Calculated properties

At the r2SCAN level, Li$_{5}$MgZnAs$_{3}$ (space group Cm, no. 8) shows a formation energy of -0.78 eV per atom.

At the r2SCAN level, SrIn$_{2}$O$_{4}$ (space group Cmcm, no. 63) shows a formation energy of -2.20 eV per atom.

According to r2SCAN, InN (space group Pbca, no. 61) has a formation energy of -0.05 eV per atom. In experiments on InN (wurtzite, P63mc), the formation enthalpy is -4.6 kcal/mol (298 K).

At the r2SCAN level, LiHf2ZrN4 (space group P4/mmm) shows a formation energy of -1.76 eV per atom.